Computed values

PaNi3 [P63/mmc] / r2SCAN / mean atomic volume: 14.2 Å^3/atom
Sb8Se3S9 [P-1] / DD-r2SCANH with spin-orbit coupling / theoretical energy gap: 1.61 eV
Ba3Ag2 [I4/mmm] / r2SCAN+rVV10 / mean atomic volume: 38.6 Å^3/atom
sulvanite-type copper tantalum telluride / an optimally tuned hybrid (PBE-based) / tuned fraction of short-range exact exchange: 25.3 % / spatial spread of the Wannier orbital on which the hybrid functional is tuned: 3.52 Å²
MgNi3Si2 [Imma] / r2SCAN / bulk modulus B0: 154 GPa
Nb3Fe8Al [P3m1] / r2SCAN / bulk modulus B0: 162 GPa
delafossite-type copper tantalum nitride / r2SCAN / theoretical lowest direct bandgap: 1.00 eV
CuCoBr4 [P2/m] / r2SCAN / formation enthalpy: -0.52 eV/atom